crystal; symmetry; system; functional; result
SnAs (tin arsenide); P63/mmc, no. 194; (10-10) surface, 6.9 Å film; HISS; workfunction 4.96 eV
Ba2MgAu; -; slab cut parallel to the (110) plane, about 8 Å thick (on the ordered crystal's own axes), with Cu for the outermost Au; HSE06; calculated band gap 0.00 eV
Mg2ZnV2O8; C2/m; -; AM05; calculated band gap 3.02 eV
Ca2MnI6; -; Ag substituting for Mn in a sheet, 1 in 4; LDA; workfunction 6.38 eV